alpha-alumina [R$\bar{3}$c], Zr$_{\mathrm{Al}}$ center, net magnetization 1 μB (q = 0), 2 μB (q = -1) by HISS (remark: such barriers missed their lab check, and real ones can be far lower) → classical electron-capture energy barrier from the crossing of the configuration-coordinate curves, initial charge 0 0.01 eV, nonradiative electron capture barrier in the Marcus approximation, charge state 0 before capture 0.01 eV
baddeleyite-type hafnium oxide, (Si$_{\mathrm{Hf}}$ + Nb$_{\mathrm{Hf}}$) complex, overall spin moment 2 μB when the defect charge is -1, 1 μB when it is -2, metastable arrangement when it is -2 by DFT-HSE06 (remark: such barriers missed their lab check, and real ones can be far lower) → classical electron-capture energy barrier from the crossing of the configuration-coordinate curves, initial charge -1 0.08 eV
cubic yttrium oxide [Ia$\bar{3}$], N$_{\mathrm{O}}$ center, overall spin moment 1 μB when the defect charge is +4, 2 μB when it is +3, metastable arrangement when it is +3 by DFT-r2SCAN (remark: it has rearranged away from the named sites; one charge is never the lowest (negative U); a lower electronic state was found; from an extrapolated curve; such barriers missed their lab check, and real ones can be far lower) → classical electron-capture energy barrier from the crossing of the configuration-coordinate curves, initial charge +4 0.70 eV
4H-silicon carbide [P6$_{3}$mc], (V$_{\mathrm{C}}$ + F$_{\mathrm{C}}$) complex, h and k C sites, moment 0 μB for q = +1 and 1 μB for q = 0, metastable structure for q = 0 by DFT-r2SCAN (remark: it has rearranged away from the named sites; from an extrapolated curve; such barriers missed their lab check, and real ones can be far lower) → classical electron-capture energy barrier from the crossing of the configuration-coordinate curves, initial charge +1 0.04 eV
zinc-blende gallium phosphide, H$_{\mathrm{i}}$ center, overall spin moment 1 μB when the defect charge is 0, 0 μB when it is -1, metastable arrangement when it is 0 by DD-r2SCAN (remark: one charge is never the lowest (negative U); from an extrapolated curve; such barriers missed their lab check, and real ones can be far lower) → classical hole-capture energy barrier from the crossing of the configuration-coordinate curves, initial charge -1 0.11 eV
bixbyite In2O3 [Ia-3], Mn on In's site, on the In site with 6 O neighbours at a mean 2.18 Å, net spin 3 μB at charge +1 and 4 μB at charge 0, in a metastable form at charge 0 by DFT-HSE06 (remark: the host also self-traps holes; such barriers missed their lab check, and real ones can be far lower) → classical hole-capture energy barrier from the crossing of the configuration-coordinate curves, initial charge 0 0.13 eV, activation barrier for capture of a hole at charge 0, Marcus model 0.08 eV
diamond cubic silicon [Fd$\bar{3}$m], (Se$_{\mathrm{Si}}$ + Ga$_{\mathrm{Si}}$) complex, net magnetization 0 μB (q = +1), 1 μB (q = 0) by DFT-r2SCAN (remark: depends on the cell's size; from an extrapolated curve; such barriers missed their lab check, and real ones can be far lower) → classical electron-capture energy barrier from the crossing of the configuration-coordinate curves, initial charge +1 0.24 eV
alpha-quartz SiO2 [P3221], C on Si's site next to a vacancy of O, net spin 0 μB at charge 0 and 1 μB at charge -1, in a metastable form at charge -1 by HISS (remark: from an extrapolated curve; such barriers missed their lab check, and real ones can be far lower) → classical electron-capture energy barrier from the crossing of the configuration-coordinate curves, initial charge 0 0.26 eV, nonradiative electron capture barrier in the Marcus approximation, charge state 0 before capture 0.24 eV
antiferrodistortive strontium titanate, Ag$_{\mathrm{Ti}}$ center, net magnetization 2 μB (q = -1), 1 μB (q = -2) by DFT-r2SCAN (remark: the carrier changes its orbital on the way; depends on the cell's size; may include a distortion of the host itself; from an extrapolated curve; such barriers missed their lab check, and real ones can be far lower) → classical electron-capture energy barrier from the crossing of the configuration-coordinate curves, initial charge -1 0.01 eV
zinc-blende cadmium telluride [F$\bar{4}$3m], Au$_{\mathrm{Cd}}$ center, net magnetization 1 μB (q = 0), 0 μB (q = -1) by HISS (remark: such barriers missed their lab check, and real ones can be far lower) → classical electron-capture energy barrier from the crossing of the configuration-coordinate curves, initial charge 0 1.90 eV, activation barrier for capture of a hole at charge -1, Marcus model 0.08 eV
beta-silicon nitride, (H$_{\mathrm{i}}$ + Ge$_{\mathrm{Si}}$) complex, overall spin moment 1 μB when the defect charge is -2, 0 μB when it is -3, metastable arrangement when it is -3 by DD-r2SCAN (remark: it has rearranged away from the named sites; one charge is never the lowest (negative U); the pair isn't bound at some charges; such barriers missed their lab check, and real ones can be far lower) → classical electron-capture energy barrier from the crossing of the configuration-coordinate curves, initial charge -2 0.08 eV, nonradiative electron capture barrier in the Marcus approximation, charge state -2 before capture 0.08 eV
zinc-blende gallium arsenide [F$\bar{4}$3m], (V$_{\mathrm{Ga}}$ + Be$_{\mathrm{Ga}}$) complex, net magnetization 2 μB (q = -2), 1 μB (q = -3) by DFT-r2SCAN (remark: the pair isn't bound at some charges; from an extrapolated curve; such barriers missed their lab check, and real ones can be far lower) → classical hole-capture energy barrier from the crossing of the configuration-coordinate curves, initial charge -3 0.86 eV
HZO (HfZrO$_{4}$) [Pc], N$_{\mathrm{O}}$ center, on the O sublattice with 2 Hf and 2 Zr neighbours, average bond length 2.19 Å, total magnetization 0 μB for q = +5 and 1 μB for q = +4, in a metastable structure at q = +5 by DFT-r2SCAN (remark: it has rearranged away from the named sites; one charge is never the lowest (negative U); an unsure charge correction; one charge would lose its carrier to a band; a lower structure may be missing; the host also self-traps holes; such barriers missed their lab check, and real ones can be far lower) → classical hole-capture energy barrier from the crossing of the configuration-coordinate curves, initial charge +4 0.47 eV
wurtzite aluminum nitride [P6$_{3}$mc], Mo$_{\mathrm{Al}}$ center, overall spin moment 3 μB when the defect charge is 0, 4 μB when it is -1, metastable arrangement when it is 0 by DD-r2SCAN (remark: the carrier changes its orbital on the way; such barriers missed their lab check, and real ones can be far lower) → classical electron-capture energy barrier from the crossing of the configuration-coordinate curves, initial charge 0 0.58 eV, nonradiative electron capture barrier in the Marcus approximation, charge state 0 before capture 0.41 eV
monoclinic gallium oxide, (V$_{\mathrm{Ga}}$ + Mg$_{\mathrm{Ga}}$) complex, 4-fold O-coordinated Ga site (mean distance 1.84 Å) and 4-fold O-coordinated Ga site (mean distance 1.84 Å), total magnetic moment 2 μB for q = +2 and 1 μB for q = +1 by DD-r2SCAN (remark: the same atoms are lower as another defect; from an extrapolated curve; such barriers missed their lab check, and real ones can be far lower) → classical electron-capture energy barrier from the crossing of the configuration-coordinate curves, initial charge +2 1.17 eV
alpha-beryllium oxide, V$_{\mathrm{Be}}$ center, net magnetization 2 μB (q = 0), 1 μB (q = -1) by DD-r2SCAN (remark: from an extrapolated curve; such barriers missed their lab check, and real ones can be far lower) → classical hole-capture energy barrier from the crossing of the configuration-coordinate curves, initial charge -1 0.64 eV
wurtzite ZnO [P63mc], Os on Zn's site, net spin 1 μB at charge +3 and 0 μB at charge +2 by DFT-HSE06 (remark: from an extrapolated curve; such barriers missed their lab check, and real ones can be far lower) → classical hole-capture energy barrier from the crossing of the configuration-coordinate curves, initial charge +2 0.01 eV
InGaZnO4 [P2/m], Li on Zn's site next to interstitial F, with its cations ordered, net spin 3 μB at charge +1 and 2 μB at charge 0, in a metastable form at charge 0 by HISS (remark: the same atoms are lower as another defect; from an extrapolated curve; such barriers missed their lab check, and real ones can be far lower) → classical electron-capture energy barrier from the crossing of the configuration-coordinate curves, initial charge +1 0.63 eV, nonradiative electron capture barrier in the Marcus approximation, charge state +1 before capture 0.64 eV, classical hole-capture energy barrier from the crossing of the configuration-coordinate curves, initial charge 0 0.07 eV, activation barrier for capture of a hole at charge 0, Marcus model 0.08 eV
anatase titanium dioxide, N$_{\mathrm{O}}$ center, overall spin moment 1 μB when the defect charge is +6, 0 μB when it is +5, metastable arrangement when it is +6 by DD-r2SCAN (remark: it has rearranged away from the named sites; one charge is never the lowest (negative U); an unsure charge correction; the carrier changes its orbital on the way; the host also self-traps holes; from an extrapolated curve; such barriers missed their lab check, and real ones can be far lower) → classical hole-capture energy barrier from the crossing of the configuration-coordinate curves, initial charge +5 0.07 eV, activation barrier for capture of a hole at charge +5, Marcus model 0.07 eV
wurtzite gallium nitride [P6$_{3}$mc], (H$_{\mathrm{i}}$ + O$_{\mathrm{N}}$) complex, overall spin moment 1 μB when the defect charge is +1, 0 μB when it is 0, metastable arrangement when it is 0 by DD-r2SCAN (remark: one charge is never the lowest (negative U); the pair isn't bound at some charges; such barriers missed their lab check, and real ones can be far lower) → classical electron-capture energy barrier from the crossing of the configuration-coordinate curves, initial charge +1 0.04 eV, nonradiative electron capture barrier in the Marcus approximation, charge state +1 before capture 0.05 eV, classical hole-capture energy barrier from the crossing of the configuration-coordinate curves, initial charge 0 2.03 eV, activation barrier for capture of a hole at charge 0, Marcus model 1.80 eV
monoclinic zirconia, Fe$_{\mathrm{Zr}}$ center, net magnetization 4 μB (q = 0), 5 μB (q = -1) by DFT-HSE06 (remark: the spin is unsure; the host also self-traps holes; from an extrapolated curve; such barriers missed their lab check, and real ones can be far lower) → classical hole-capture energy barrier from the crossing of the configuration-coordinate curves, initial charge -1 0.01 eV, activation barrier for capture of a hole at charge -1, Marcus model 0.02 eV
zinc-blende indium phosphide, Na$_{\mathrm{In}}$ center, net magnetization 0 μB (q = 0), 1 μB (q = -1) by DD-r2SCAN (remark: the spin is unsure; the carrier changes its orbital on the way; one vibration describes it poorly; from an extrapolated curve; such barriers missed their lab check, and real ones can be far lower) → classical electron-capture energy barrier from the crossing of the configuration-coordinate curves, initial charge 0 0.17 eV, classical hole-capture energy barrier from the crossing of the configuration-coordinate curves, initial charge -1 0.49 eV
α-quartz germanium dioxide [P3$_{1}$21], Mg$_{\mathrm{Ge}}$ center, overall spin moment 4 μB when the defect charge is +2, 3 μB when it is +1, metastable arrangement when it is +1 by DFT-HSE06 (remark: it has rearranged away from the named sites; the same atoms are lower as another defect; the spin is unsure; a real capture probably passes through an excited state; such barriers missed their lab check, and real ones can be far lower) → classical hole-capture energy barrier from the crossing of the configuration-coordinate curves, initial charge +1 0.01 eV, activation barrier for capture of a hole at charge +1, Marcus model 0.01 eV
cubic boron arsenide, Cr$_{\mathrm{B}}$ center, net magnetization 3 μB (q = 0), 4 μB (q = -1) by HISS (remark: from an extrapolated curve; such barriers missed their lab check, and real ones can be far lower) → classical electron-capture energy barrier from the crossing of the configuration-coordinate curves, initial charge 0 1.19 eV, classical hole-capture energy barrier from the crossing of the configuration-coordinate curves, initial charge -1 1.93 eV